Computed values

## Na2MoO4 (space group C2/c)
r2SCAN results
energy relative to competing phases: 26 meV per atom

## UPt3 (space group Pm-3m)
r2SCAN results
enthalpy of formation: -0.9 eV/atom